Calculated properties

Task: estimate the DFT-LDA result for monoclinic BiSbSTe2 (space group Cm).
Answer: harmonic average of the effective mass of holes over crystal directions 0.298 mₑ

Task: estimate the DFT (PBEsol) result for triclinic Zn2Hg2PbCdS6 (space group P1).
Answer: harmonic average of the effective mass of holes over crystal directions 0.510 mₑ and mixing energy relative to CdHgZnS3 and PbHgZnS3 in the C2 structure 7.133 meV/atom

Q: What does r2SCAN meta-GGA give for Na2Li2TaNb3Te8 (space group Cm)?
A: The harmonic average of the effective mass of holes over crystal directions is 0.836 mₑ and the mixing energy relative to NaLiNb2Te4 and NaLiTa2Te4 in the P-3m1 structure is -0.680 meV/atom.

Q: What does optPBE-vdW give for rhombohedral LaLiNaKI6 (space group R3) (remark: doubtful)?
A: The harmonic average of the effective mass of holes over crystal directions is 2.090 mₑ.

Q: What does mTASK give for CsI2F (space group P4/mmm)?
A: The harmonic average of the effective mass of holes over crystal directions is 1.557 mₑ.

Task: estimate the SOGGA11 result for trigonal GaAl3Ba2O8 (space group P3) (remark: doubtful).
Answer: harmonic average of the effective mass of holes over crystal directions 2.617 mₑ

Q: What does DFT-LDA give for a sheet of monoclinic BiSb5SeTe8 (space group Cm) (2L)?
A: The harmonic average of the effective mass of holes over crystal directions is 0.351 mₑ.

Task: estimate the PBEsol+D3(BJ) result for a sheet of BaBi2F12 (space group P-1) (2 layers) (remark: doubtful).
Answer: harmonic average of the effective mass of holes over crystal directions 7.227 mₑ

Task: estimate the HSE06 hybrid DFT result for tetragonal Li3PS4 (space group I-42m).
Answer: harmonic average of the effective mass of holes over crystal directions 1.262 mₑ

Task: estimate the LAK result for a sheet of rhombohedral CrS2 (space group R3m) (2L).
Answer: harmonic average of the effective mass of holes over crystal directions 2.260 mₑ

Task: estimate the r²SCAN-L result for monoclinic Zn3MgSe2TeS (space group Cm).
Answer: harmonic average of the effective mass of holes over crystal directions 0.363 mₑ and mixing energy relative to MgZn3Se2Te2 and MgZn3Se2S2 in the Cmm2 structure 16.35 meV/atom

Task: estimate the rVV10 result for a sheet of Zr4S7Se (space group Cm) (2 layers).
Answer: harmonic average of the effective mass of holes over crystal directions 0.266 mₑ

Q: What does DFT-LDA give for AsSCl (space group P3m1)?
A: The harmonic average of the effective mass of holes over crystal directions is 0.865 mₑ.

Q: What does DFT-LDA give for rhombohedral Bi2ZnK2Cs2 (space group R-3m)?
A: The harmonic average of the effective mass of holes over crystal directions is 1.123 mₑ, the shear modulus (VRH average) is 6.42 GPa, the aggregate Young's modulus Y (VRH) is 16.82 GPa, the elastic tensor component C11 is 25.98 GPa, the elastic tensor component C12 is 11.36 GPa and the elastic tensor component C13 is 5.72 GPa.

Task: estimate the DFT (PBEsol) result for Ba2Ca2Bi2S (space group Fmmm) (remark: doubtful).
Answer: harmonic average of the effective mass of holes over crystal directions 0.169 mₑ

Task: estimate the DFT (PBEsol) result for orthorhombic Mg5SSe4 (space group Immm).
Answer: harmonic average of the effective mass of holes over crystal directions 0.568 mₑ, shear modulus (VRH average) 45.99 GPa, aggregate Young's modulus Y (VRH) 112.3 GPa, polycrystalline Poisson's ratio ν (Hill average) 0.221 and polycrystalline longitudinal elastic wave velocity v_l 5.689 km/s